orthorhombic ordered NbI₂.₅Br₀.₅ [Pmmn, #59] / HSE06 / calculated least direct gap: 1.35 eV / calculated band gap with spin-orbit coupling: 1.19 eV
orthorhombic PtCuO₂ [Pmna, #53], temperature: 300 / HSE06 / share of the heat-carrying phonons' scattering that is by four-phonon collisions at 300 K by the Boltzmann equation in HSE06: 10.3 % / free path beyond which half of the heat is carried at 300 K by the Boltzmann equation in HSE06: 242.2 nm
monoclinic Pa₂MgO₆ [C2/c, #15] / HSE06 / volume: 12.3 Å³ per atom
Ta2Nb4GaAl3 [Immm] / r2SCAN+rVV10 / density: 8.76 g/cm³ / energy above competing phases: 11 meV/atom / cohesive energy: 6.14 eV/atom / states at Fermi level: 0.35 per eV per atom
rhombohedral NiMnC₂O₆ [R3̄, #148] / r2SCAN+U / density: 4.02 g/cm³ / energy above competing phases: 1 meV/atom
triclinic Ti₃Lu₄O₁₂ [P1̄, #2] / r2SCAN / density: 7.74 g/cm³ / cohesive energy: 7.08 eV/atom
Ta3V5O20 [P1] / r2SCAN+U / static dielectric constant: 38.2
ZnSi2O5 [Cccm] / r2SCAN / volume: 14.5 Å³ per atom
(SF3)(BF4) [Pnma], (201) surface / r2SCAN+rVV10 / surface energy: 0.16 J/m²
pyroxmangite (MnSiO3) [P-1], (01-1) surface / r2SCAN+U / surface energy: 0.73 J/m²
monoclinic Mn₂MgCaO₄ [Pc, #7] / r2SCAN / largest atomic moment: 3.89 μB / magnetisation: 0.00 T / lead of parallel spins over the best other order: -126 meV per magnetic atom
orthorhombic BiPdIr₂Hf₂ScSb₂ [Imm2, #44] / r2SCAN / volume: 21.4 Å³ per atom